Calculated properties

amorphous InGaZnO4 (cooled at 270 K/ps), O atom (bonded to 2 In and 1 Ga; 3.80 Å from the defect) at an O vacancy (charge 0; the missing O was bonded to 2 In and 1 Ga; nearest metals Ga at 1.7 Å, In at 2.0 Å, In at 2.5 Å, Zn at 2.9 Å and In at 3.0 Å) by HSE06 on r2SCAN geometries (remark: such values missed their lab check; a learned potential made the glass) -> ¹⁷O quadrupolar coupling constant C_Q 3.23 MHz